{"compound": "slab model of the orthorhombic Pca21 ZrO2 (001) surface (free-standing, 2 cation layers)", "system": "polar along c, unpassivated, lateral cell optimized, areas and face polarities as cut", "method": "HSE06 on r2SCAN+rVV10 geometries", "remark": "not checked against measurements; the film left that phase as it relaxed, and what it became depends on the search; the k-mesh can miss a band edge", "ionisation energy (polarization's positive face) [eV]": 9.37, "ionisation energy (polarization's negative face) [eV]": 9.37, "electron affinity (polarization's positive face) [eV]": 3.15, "electron affinity (polarization's negative face) [eV]": 3.15, "calculated band gap (counting any surface states) [eV]": 6.22}
{"compound": "CH3-functionalized a-SiO2 with 4.1 Si-CH3 sites per nm²", "system": "O atom (in a molecule with no bond to the surface; bonded to H and P; donating an H bond to O; one of 2 alike) of intact adsorbed BuPO3H2, adsorbate coverage of 0.69 per nm²", "method": "r2SCAN+rVV10", "remark": "one small patch, and a learned potential made the glass", "bond length O-H [Å]": 0.98, "bond length O-P [Å]": 1.59, "hydrogen-bond length from H to its acceptor (donated to O) [Å]": 1.91, "height above the adsorbate-free surface's top heavy atom [Å]": -0.2}
{"compound": "one Ne atom on free-standing monolayer 1H-MoS2 with one Mo vacancy", "method": "r2SCAN+rVV10", "zero-point correction to the energy relative to the free gas (at the transition state for passing through) [eV]": 0.039}
{"compound": "a-Al2O3 with an OH site density of 7.2 sites/nm²", "system": "tricarbonyl(cycloheptatriene)molybdenum adsorbed on a full inhibitor layer of aniline (bound by aniline + OH* → C6H6N* + H2O; 4.5 per nm²), lateral cell area: 1.11 nm²", "method": "transition-state theory on optB88-vdW//r2SCAN+rVV10", "remark": "not checked against measurements; one patch of a glass that a learned potential made; the slab has a lower form; with estimated vibrations", "log10 of the rate constant of molecular desorption in s⁻¹ (150 °C)": 10.5, "log10 of the rate constant of molecular desorption in s⁻¹ (250 °C)": 11.9, "log10 of the rate constant of molecular desorption in s⁻¹ (350 °C)": 12.9}
{"compound": "hydroxylated monoclinic HfO2(-111) surface (2.3 terminal OH/nm², 2.3 bridging OH/nm²)", "system": "surface O atom (bonded to 3 Hf, and to Hf of the adsorbate; 1.1 Å below the adsorbate-free surface's top heavy atom) beside intact adsorbed HfCl4, adsorbate coverage of 0.76 per nm²", "method": "HSE06 ΔSCF on r2SCAN+rVV10 geometries", "remark": "its lab check passed, but had no case like this; partly dissociated, with a bond stretched by over 18%; at best metastable, as a reacted form is lower; a bond of the surface opens", "core-level O 1s binding energy (from the vacuum level of the adsorbate-free surface, calibrated to one measured line) [eV]": 535.27, "core-level O 1s binding-energy shift (relative to the substrate's own line) [eV]": 0.07}
{"compound": "dissociative attachment process e + H2SO4 → H + HOSO3⁻ in the gas phase", "system": "parent molecule: sulfuric acid", "method": "PBE0-D3(BJ)//ωB97X-D3(BJ)", "remark": "not checked against measurements", "thermochemical threshold energy at 0 K [eV]": -0.10}
{"compound": "amorphous 5:1:3 indium-gallium-zinc oxide", "system": "O atom (bonded to 3 In and 1 Zn; 2.61 Å from the defect) at an O vacancy (charge +2; the missing O was bonded to 3 In and 1 Ga; nearest metals In at 2.3 Å, In at 2.3 Å, Ga at 2.5 Å, In at 2.6 Å and In at 3.4 Å)", "method": "DFT (r2SCAN)", "remark": "such values missed their lab check; a learned potential made the glass", "quadrupole coupling C_Q of ¹⁷O [MHz]": 3.36, "field-gradient asymmetry η": 0.69}
{"compound": "H-atom loss on electron ionization of gaseous SiH2Cl (products: SiHCl⁺ + H + 2 e⁻)", "method": "B2GP-PLYP-D3(BJ)//ωB97X-D3(BJ)", "remark": "not checked against measurements", "thermochemical threshold energy at 0 K [eV]": 11.52}
{"compound": "4H-SiC(0001) with each outermost Si capped by one OH", "system": "surface O atom (bonded to Si, and to Hf of the adsorbate; level with the adsorbate-free surface's top heavy atom) beside the adsorbed product of the step O-H* + Hf(NMe2)4 → O-Hf(NMe2)3* + HNMe2, adsorbate coverage of 1.02 per nm²", "method": "PBEsol ΔSCF on r2SCAN+rVV10 geometries", "remark": "its lab check passed, but had no case like this; an idealized termination; the product may have lower forms", "core-level O 1s binding energy (from the vacuum level of the adsorbate-free surface, calibrated to one measured line) [eV]": 534.91}
{"compound": "F adatom on Ir(111) already carrying 16.5 Si atoms/nm²", "system": "simulation cell of 1.03 nm² in the surface plane", "method": "RPBE//rev-vdW-DF2", "remark": "the same calculation in rev-vdW-DF2 missed its lab check on clean surfaces; the layer has a lower arrangement that the search missed; the layer is metastable", "adsorption energy (negative if bound) [eV]": -5.21, "change in adsorption energy from the clean surface (positive if weaker) [eV]": -2.03}
{"compound": "diamond cubic elemental silicon", "system": "nitrogen in an interstitial position paired with hydrogen in an interstitial position, charge 0, atom: Si with 1 N at 1.71 Å and 3 Si at 2.32 to 2.34 Å, 1.7 Å from the defect", "method": "HSE06 ΔSCF on r2SCAN geometries", "remark": "such values missed their lab check; one k-point can split like atoms by about 0.3 eV; the frozen core may make Si's shifts 10 to 20% too large", "core-level Si 2p binding-energy shift (relative to the perfect crystal) [eV]": 0.15}
{"compound": "S-covered Cu(111) at a coverage of 1.5 S atoms/nm², starting from the clean surface", "system": "lateral cell area of 0.66 nm²", "method": "r2SCAN+rVV10", "remark": "this method missed its lab check on level shifts", "work function [eV]": 5.23, "change in work function from the unmodified surface [eV]": 0.29}
{"compound": "gaseous MoF3", "method": "ωB97M-V//PBE0-D3(BJ)", "energy of the broken-symmetry doublet relative to the quartet [kJ/mol]": 59.5}
{"compound": "a-InGaZnO4 (cooling rate 3 K/ps)", "system": "O atom (bonded to 2 In and 1 Ga at 1.82 to 2.20 Å), undefected host, quenched structure no. 7", "method": "LAK on r2SCAN geometries", "remark": "such values missed their lab check; a learned potential made the glass", "quadrupole coupling C_Q of ¹⁷O [MHz]": 4.99}
{"compound": "(La, Ta) co-doped rutile TiO2 with 1 La and 1 Ta on Ti sites in 8 formula units", "system": "most stable configuration found, cell and ions fully relaxed, P1 symmetry, ideal rutile axes (a ≤ b)", "method": "r2SCAN+rVV10", "remark": "not checked against measurements; the rutile cell is partly reconstructed; from finite fields, so perhaps 2-3% low", "optical permittivity along a": 4.78, "optical permittivity along b": 4.80, "optical permittivity along c": 5.84}
{"compound": "one Ti atom replacing one Si atom 2.7 Å under the Si-terminated (011) face of IrSi", "system": "b < a < c setting", "method": "r2SCAN+rVV10 on rescaled rev-vdW-DF2 geometries", "remark": "the same calculation in rev-vdW-DF2 missed its lab check on pure metals; reference state: a whole plane shifted sideways, so it may depend on the slab's size", "segregation energy (from the like site 4.5 Å deep, negative if this site is favored) [eV]": -0.47}
{"compound": "Pd2Si", "space_group": "P-62m", "system": "interstitial Si", "method": "DFT (PBEsol)", "remark": "not checked against measurements; the crystal distorts easily, so it may depend on the cell", "effective formation energy (stoichiometric crystal at 300 °C) [eV]": 0.74}
{"compound": "the 180° domain wall on (100) in polar orthorhombic (Pca21) Hf0.5Zr0.5O2", "system": "with the tetragonal pattern reversed and the polar layers in register, cations ordered in planes that alternate along c, at -1% biaxial strain across the polar axis", "method": "r2SCAN+rVV10", "mean bond length of Hf (inside a domain) [Å]": 2.135, "mean bond length of Zr (inside a domain) [Å]": 2.150, "mean bond length of Hf (at the wall) [Å]": 2.145, "mean bond length of Zr (at the wall) [Å]": 2.163, "mean bond length of Hf (at the moving wall's transition state) [Å]": 2.126, "mean bond length of Zr (at the moving wall's transition state) [Å]": 2.162}
{"compound": "tetragonal (P42/nmc) ZrO2 with C on 3.12% of the cation sites", "system": "stress-free, one quasi-random Zr31CO64 cell", "method": "r2SCAN+rVV10", "remark": "this method missed its lab check", "energy relative to the polar Pca21 phase [meV per formula unit]": 22.4}
{"compound": "hydrogen interstitial near the heterointerface of an amorphous HfO2 film on amorphous InGaZnO4", "system": "1.0 Å deep in the amorphous InGaZnO4 measured from interface #2, number of bonds: 1 to O for charge +1 e, 1 to Hf and 1 to In for charge -1 e", "method": "hybrid DFT (HSE06)", "remark": "one site in one model; one charge is only metastable; includes a wider rearrangement of the stack; this method missed its lab check; includes rebonding", "mass-weighted displacement ΔQ between the charge states (+1/-1) [amu^½ Å]": 13.3}
{"compound": "H adsorbed on free-standing monolayer 1T-ZrSe2", "method": "hybrid DFT (HSE06)", "remark": "depends on the cell's size; the same atoms are lower as another defect; a charge is only barely stable; such values missed their lab check", "transition level above valence band (0/-1) [eV]": 1.11, "transition level below conduction band (0/-1) [eV]": 0.09, "transition level relative to the vacuum level (0/-1) [eV]": -5.07}
{"compound": "W substituting for Si at the (112)[1-10] symmetric tilt grain boundary in C11b MoSi2", "system": "1.22 solute atoms per nm²", "method": "DFT (r2SCAN)", "shortest W-Si distance [Å]": 2.41, "shortest W-Mo distance [Å]": 2.60, "Bader charge of the W solute [e]": 0.29, "expansion normal to the boundary, relative to the clean one [Å]": 0.02}
{"compound": "rutile modification of TiO2", "system": "(001) film strained 25% of the way to the lattice of MoO2, space group I212121, the ideal rutile cell's axes a ≤ b, single domain at 0 K and fixed strain", "method": "r2SCAN+rVV10 with PBEsol's Born charges and ε∞", "remark": "this method missed its lab check; its symmetry isn't settled; undoped rutile TiO2 comes out much too soft", "permittivity between fields of ±1 MV/cm (normal to the film)": 390, "polarization induced by 1 MV/cm (normal to the film) [μC/cm²]": 34.41, "energy density stored at 1 MV/cm (normal to the film) [J/cm³]": 16.24}
{"compound": "adsorbed C2H2 on Ru(0001)", "method": "optB88-vdW//rev-vdW-DF2", "remark": "the same calculation in rev-vdW-DF2 missed its lab check on binding energies", "harmonic free energy of adsorption at 10 Pa (200 °C) [eV]": -1.79, "harmonic free energy of adsorption at 10 Pa (300 °C) [eV]": -1.53, "harmonic free energy of adsorption at 10 Pa (400 °C) [eV]": -1.28}